Crystal, Symmetry, Case, Functional, Remark, Result, experiment
B2 Nb4 Sb1 Sn1, P-6m2, -, WC, -, density of states within about 0.2 eV of the Fermi level 0.336 states/eV per atom, -
IrRhPt10, C2/m, -, DFT-HSE06, -, density of states within about 0.4 eV of the Fermi level 1.097 states/eV per atom; highest zone-centre vibration of the computed cell 208.1 cm⁻¹, -
Br6 Ca1 La1 Na1, P3, -, MACE-MPA-0 (machine-learned potential), -, lowest optical phonon at the zone centre (negative if imaginary) 44.76 cm⁻¹, -
ordered Mg0.25Cd0.25Zn0.5Se, I-42m, -, DFT-PBEsol, -, elastic Debye temperature 233.8 K, -
Cu1 Mg1 Pt1 Sc1, P4mm, -, WC+SOC, -, density of states within about 0.2 eV of the Fermi level 0.509 states/eV per atom, -
Ag2ZnF4, I-4, -, SevenNet-0 (machine-learned potential), -, volume 21.5 Å³ per atom, -
Al1 N1 Zr6, R-3, -, DFT (LDA), -, calculated band gap 0.00 eV, -
As10 P2 Ru3, P-1, -, DFT-PBEsol, -, bulk modulus 127 GPa, -
In5 S4 Tl3, P3m1, -, DFT-PBEsol, -, formation energy -0.31 eV per atom, -
cubic perovskite cesium cadmium chloride, -, -, DFT-PBEsol, -, lowest optical phonon at the zone centre (negative if imaginary) 48.85 cm⁻¹, -
Hg1 Se1 Sn1 Te1, Pmc21, -, optB86b-vdW, -, density of states within about 0.2 eV of the Fermi level 0.286 states/eV per atom, -
Re4 Sc1 Ti1, F-43m, -, r2SCAN+rVV10, -, volume 16.5 Å³ per atom, -
Cs1 I6 In2 La1, R3, -, DFT-PBEsol, without LO-TO splitting, highest zone-center phonon frequency 130 cm⁻¹, -
calcite calcium carbonate, -, under 2.5 GPa, DFT-PBEsol, -, bulk modulus 93 GPa, "CaCO3 (calcite, R-3c) at ambient pressure: bulk modulus = 71 GPa"
Si3 Ti2 V1, Amm2, "under biaxial strain of +1.6% in the (100) plane, other dimensions fixed", WC, -, density of states within about 0.2 eV of the Fermi level 0.697 states/eV per atom, -
Zr4VWN6, C2/m, -, DFT-PBEsol, not the ground state; doubtful: the cell and its end members may not have kept one structure, energy of mixing from Zr2VN3 and Zr2WN3 in the Immm structure -11.19 meV/atom, -
In2 Ni1 Pd3, P-3m1, -, DFT-HSE06, -, calculated band gap 0.00 eV, -
Ir1 Pt1 Ti1, P63/mmc, -, optB88-vdW, doubtful: it includes the strain energy of another functional's geometry, formation energy -0.78 eV per atom, -
chromium(III) selenide, R-3c, -, DFT-r2SCAN, -, density 5.649 g/cm³; mean distance to the nearest neighbour 2.520 Å; lattice constant a 6.369 Å; lattice constant c 17.12 Å; mean distance from the Se site to its 4 nearest neighbours 2.538 Å, "Cr2Se3 (M (monoclinic, I2/m), C2/m): density = 5.84 g/cm³ (X-ray density)"
Ba2 Cu2 Rh1, R-3m, -, SOGGA, -, density of states within about 0.2 eV of the Fermi level 0.737 states/eV per atom, -
MoWPt8, P4/m, -, LAK, -, volume 15.8 Å³ per atom, -
Cl5 F3 Ni2, Cm, -, DFT-PBEsol, not the ground state, largest spin moment on one atom 1.317 μB, -
ordered Sr2TeBr0.5Cl1.5, Cm, -, rVV10, -, formation energy -2.30 eV per atom, -
fluorosulfuryl azide, Cc, under 0.5 GPa, HSE06+D3(BJ), without LO-TO splitting, highest zone-center phonon frequency 2358 cm⁻¹, -